First-principles data

formula	symmetry	system	theory	remark	result
LaMnAl$_{11}$	P$\bar{1}$, no. 2	-	DFT (r2SCAN)	-	electronic density of states near the Fermi level (within about 0.4 eV) 0.444 states/eV per atom
L21 NbNi$_{2}$Sn	-	-	OFR2	-	electronic density of states near the Fermi level (within about 0.4 eV) 0.683 states/eV per atom
TiTaC$_{2}$	P4/mmm, no. 123	neutral Ti vacancy, cell size N$_{atoms}$ = 32	DFT (PBEsol)	-	electronic density of states near the Fermi level (within about 0.4 eV) 0.263 states/eV per atom
VPt12Au3	P4/mmm	neutral Pt vacancy (site 2 of 5), 32-atom cell	DFT (PBEsol)	-	electronic density of states near the Fermi level (within about 0.4 eV) 1.129 states/eV per atom
CaMgAl	P-62m	Ge substituting for Al (next to 6 Ca and 3 Mg), 1 in 9	DFT (r2SCAN)	-	electronic density of states near the Fermi level (within about 0.4 eV) 0.431 states/eV per atom
Ti$_{2}$SiAs$_{3}$	P$\bar{4}$m2, no. 115	neutral As antisite on the Si site, cell size N$_{atoms}$ = 48	HSE12s	-	electronic density of states near the Fermi level (within about 0.4 eV) 0.274 states/eV per atom
Au4Ag5InSn2	P3m1	neutral Au vacancy (site 1 of 4), 48-atom cell	r²SCAN+rVV10	-	electronic density of states near the Fermi level (within about 0.4 eV) 0.296 states/eV per atom
D022 NbPd3	I4/mmm	Cd substituting for Nb, 1 in 9	r²SCAN-L	-	electronic density of states near the Fermi level (within about 0.4 eV) 0.522 states/eV per atom
GeSi3C	R-3m	neutral Ge-on-Si antisite (site 1 of 3), 40-atom cell	DFT (PBEsol)	-	electronic density of states near the Fermi level (within about 0.4 eV) 0.093 states/eV per atom
Zr$_{5}$Ti$_{3}$N$_{8}$	P4/mmm, no. 123	W replacing Zr (site 1 of 3), doped with 20% tungsten	hybrid DFT (HSE06)	-	electronic density of states near the Fermi level (within about 0.4 eV) 0.328 states/eV per atom
SrPdAu4	P-6m2	neutral Au vacancy (6-fold site), 36-atom cell	DFT (r2SCAN)	doubtful	electronic density of states near the Fermi level (within about 0.4 eV) 0.240 states/eV per atom
Co$_{2}$AlSi$_{2}$	P$\bar{3}$m1, no. 164	Cu replacing Al, 1 out of 6	DFT (PBEsol)	-	electronic density of states near the Fermi level (within about 0.4 eV) 0.391 states/eV per atom
WVS3Se	P3m1	neutral Se_i defect, 36 atoms/cell	HSE06+D3(BJ)	-	electronic density of states near the Fermi level (within about 0.4 eV) 0.114 states/eV per atom; spin polarisation of the electronic states near the Fermi level 8.96 %; net spin magnetic moment per cell 6.103 Bohr magnetons; largest on-site spin moment 1.126 Bohr magnetons
Y$_{5}$Ge$_{3}$	P6$_{3}$/mcm, no. 193	Mg replacing Ge, 1 out of 12	DFT (PBEsol)	-	electronic density of states near the Fermi level (within about 0.4 eV) 0.749 states/eV per atom
CsCl-type CoSi	-	-	MN12-SX	-	electronic density of states near the Fermi level (within about 0.4 eV) 0.097 states/eV per atom; spin polarisation of the electronic states near the Fermi level 47.10 %; largest on-site spin moment 1.062 Bohr magnetons
Mg3RhAl3Si2	P31m	neutral B interstitial, 54-atom cell	HSEsol	-	electronic density of states near the Fermi level (within about 0.4 eV) 0.260 states/eV per atom
Y$_{2}$Pd$_{4}$CuGa$_{3}$	P$\bar{4}$m2, no. 115	neutral Cu antisite on the Ga site (5-fold site), cell size N$_{atoms}$ = 40	r²SCAN+SOC	-	electronic density of states near the Fermi level (within about 0.4 eV) 0.482 states/eV per atom
CoTeS$_{2}$	R$\bar{3}$m, no. 166	neutral Co antisite on the S site, cell size N$_{atoms}$ = 28	DFT (LDA)	-	electronic density of states near the Fermi level (within about 0.4 eV) 0.554 states/eV per atom
Sr$_{3}$Pd$_{2}$Al$_{9}$	Immm, no. 71	Sn replacing Al (4-fold site), doped with 5.56% tin	DFT (r2SCAN)	-	electronic density of states near the Fermi level (within about 0.4 eV) 0.370 states/eV per atom
Sc$_{2}$Rh$_{5}$B$_{2}$Si	P4/mbm, no. 127	-	HISS	-	electronic density of states near the Fermi level (within about 0.4 eV) 0.162 states/eV per atom
YRh3P	I4mm	-	DFT (PBEsol)	-	electronic density of states near the Fermi level (within about 0.4 eV) 0.628 states/eV per atom
PdAuCuSn$_{4}$	P2/m, no. 10	-	DFT (PBEsol)	-	electronic density of states near the Fermi level (within about 0.4 eV) 0.380 states/eV per atom; mixing energy relative to Pd$_{2}$CuSn$_{4}$ and Au$_{2}$CuSn$_{4}$ in the R$\bar{3}$m structure -2.086 meV per atom
α-Sr$_{2}$VO$_{4}$	I4/mmm, no. 139	Cr replacing vanadium, 1 out of 5	DFT (PBEsol)	-	electronic density of states near the Fermi level (within about 0.4 eV) 0.268 states/eV per atom; spin polarisation of the electronic states near the Fermi level 59.42 %; net spin magnetic moment per cell 5.078 Bohr magnetons; largest on-site spin moment 1.978 Bohr magnetons
CoNi$_{2}$Cu$_{2}$Al$_{5}$	P4mm, no. 99	Pb replacing Al (next to 6 Al, 4 Co and 4 Cu), 1 out of 20	DFT (PBEsol)	-	electronic density of states near the Fermi level (within about 0.4 eV) 0.368 states/eV per atom; spin polarisation of the electronic states near the Fermi level -1.38 %; largest on-site spin moment 0.524 Bohr magnetons
Hf2Pd2Te7Cl	C2/m	close pair	rVV10	-	electronic density of states near the Fermi level (within about 0.4 eV) 0.479 states/eV per atom; pair association energy (negative favors association) -0.154 eV
Nb2PtNi	P4/mmm	neutral Pt vacancy, 32-atom cell	r²SCAN+rVV10	-	electronic density of states near the Fermi level (within about 0.4 eV) 0.765 states/eV per atom
Ti$_{4}$Hf$_{3}$C$_{3}$N$_{4}$	I4mm, no. 107	O replacing N (site 2 of 4), doped with 25% oxygen	hybrid DFT (HSE06)	-	electronic density of states near the Fermi level (within about 0.4 eV) 0.254 states/eV per atom
Mo$_{2}$IrRh$_{5}$	Amm2, no. 38	neutral Rh antisite on the Ir site, cell size N$_{atoms}$ = 32	HISS	-	electronic density of states near the Fermi level (within about 0.4 eV) 0.585 states/eV per atom
WRu5Si4	P4/mmm	-	hybrid DFT (HSE06)	doubtful	electronic density of states near the Fermi level (within about 0.4 eV) 0.214 states/eV per atom
Pt$_{4}$GaSn	P4/mmm, no. 123	-	DFT (r2SCAN)	-	electronic density of states near the Fermi level (within about 0.4 eV) 0.319 states/eV per atom
Sr2AgPdNi4Au4	C2	-	WC	doubtful: the average over energy may be far from the value at the Fermi level itself, and can even change the other way	electronic density of states near the Fermi level (within about 0.4 eV) 1.059 states/eV per atom
LaAgZn$_{2}$	Fm$\bar{3}$m, no. 225	-	r²SCAN+rVV10+SOC	-	electronic density of states near the Fermi level (within about 0.4 eV) 0.422 states/eV per atom